The band of the antisymmetric deformation of CH3 bonded to C (2 modes per cell) at the reacting site before the step O-Ru(EtCp)* + N2H4 → O-Ru(NHNH2)* + EtCpH (earlier: Ru(EtCp)(dmpd) binds at O-H and loses dmpd as Hdmpd; dmpd = 2,4-dimethylpentadienyl) on hydroxylated α-cristobalite SiO₂(101) (single silanols, 4.9 OH/nm²) (1.6 nm² cell) was studied in r²SCAN+rVV10 (remark: not checked against measurements), where its absolute IR intensity A per cell (E-field perpendicular to the surface) equals 5.3 km/mol. Within r²SCAN+rVV10, the band of the antisymmetric N-C stretch of CH3 bonded to N (3 modes per cell) at the reacting site after the step O-H* + Hf(NMe2)4 → O-Hf(NMe2)3* + HNMe2 on β-Si₃N₄(0001) with surface densities of 6.0 nm⁻² for OH and 6.0 nm⁻² for NH (1.5 nm² cell) (remark: not checked against measurements; the product may have lower forms) is found to have an absolute IR intensity A per cell (E-field perpendicular to the surface) of 21 km/mol. Within GGA-PBEsol, the band of the Ge-C stretch of CH3 bonded to Ge (one mode per cell) at the reacting site after the step SiH3CH3(g) → SiH3* + CH3* (at the two atoms of one dimer (bare Ge and bare Ge)) on Si(001)-(2×1) slab with the remaining surface sites passivated by hydrogen (2.4 nm² cell) (remark: not checked against measurements; the product may have lower forms) is found to have an absolute IR intensity A per cell (E-field perpendicular to the surface) of 2.1 km/mol. The band of the antisymmetric C-H stretch of CH3 bonded to Ga (2 modes per cell) at the reacting site after the step O-GaMe2* + H2O → O-GaMe(OH)* + CH4 (earlier: GaMe3 binds at O-H and loses Me as CH4) on amorphous InGaZnO₄ with a surface OH density of 6.9 nm⁻² (1.2 nm² cell) was studied in GGA-PBEsol (remark: not checked against measurements; one small patch, and a learned potential made the glass; the product may have lower forms), where its absolute IR intensity A per cell (E-field perpendicular to the surface) equals 0.2 km/mol. Within r²SCAN+rVV10, the band of the twist of CH2 bonded to C and Si (mixed with the rock of CH3 bonded to C; the higher in wavenumber of 2 such; one mode per cell) at the reacting site after the step O-H* + Si(nPr)Cl3 → O-Si(nPr)Cl2* + HCl on hydroxylated (1̄11)-oriented monoclinic HfO₂ surface with 2.3 × 10¹⁴ terminal and 2.3 × 10¹⁴ bridging OH per cm² (1.3 nm² cell) (remark: not checked against measurements; the product may have lower forms) is found to have an absolute IR intensity A per cell (E-field perpendicular to the surface) of 0.0 km/mol. Within rev-vdW-DF2, the band of the bend of OH bonded to two Al (the 2nd highest in wavenumber of 3 such; one mode per cell) at the reacting site after the step O-H* + (O)2HfCl2* → (O)3HfCl* + HCl (earlier: HfCl4 binds at O-H and loses Cl as HCl, then the grafted group loses Cl as HCl to another O-H) on hydroxyl-terminated α-Al₂O₃(0001) (15.3 μ-OH/nm²) (1.4 nm² cell) (remark: not checked against measurements; the product may have lower forms) is found to have an absolute IR intensity A per cell (E-field perpendicular to the surface) of 4.6 km/mol. Within rev-vdW-DF2, the band of the N-C stretch of CH3 bonded to N (mixed with the rock of CH3 bonded to N; N-C stretch of CH2 bonded to C and N; the 2nd highest in wavenumber of 3 such; one mode per cell) at the reacting site after the step Hf(NEtMe)4 → Hf(NEtMe)3* + NEtMe* on unpassivated Ge(100) reconstructed into asymmetric dimers with p(2×2) periodicity (1.3 nm² cell) (remark: not checked against measurements; the product may have lower forms) is found to have an absolute IR intensity A per cell (E-field perpendicular to the surface) of 0.0 km/mol. Within r²SCAN+rVV10, the band of the Si-H stretch of SiH bonded to four Mo (one mode per cell) at the reacting site after the step SiH3* → SiH2* + H* (earlier: SiH4 dissociates at its bond to H) on Mo(110) (clean) (1.1 nm² cell) (remark: not checked against measurements; the product may have lower forms) is found to have an absolute IR intensity A per cell (E-field perpendicular to the surface) of 34 km/mol. Within rev-vdW-DF2, the band of the rock of NH2 bonded to Ga (mixed with the wag of NH2 bonded to Ga and Hf; twist of NH2 bonded to Ga and Hf; the higher in wavenumber of 2 such; one mode per cell) at the reacting site after the step N-H* + HfCl4 → N-HfCl3* + HCl on GaN(101̄0) fully covered with Ga–NH₂ and N–H groups (one adsorbate per top-layer Ga or N) (1.0 nm² cell) (remark: not checked against measurements; the product may have lower forms) is found to have an absolute IR intensity A per cell (E-field perpendicular to the surface) of 0.6 km/mol. The band of the torsion of CH3 bonded to N (mixed with the skeletal bend at Hf bonded to three N and two O; 3 modes per cell) at the reacting site after the step O-H* + Hf(NMe2)4 → O-Hf(NMe2)3* + HNMe2 on AlN(10-10), with one OH on each top Al and one H on each top N (0.9 nm² cell) was studied in GGA-PBEsol (remark: not checked against measurements; the product may have lower forms; less sure, as it couples to atoms that were held; rough, from few k-points), where its per-cell infrared absorption intensity summed over x and y in the surface plane equals 85 km/mol.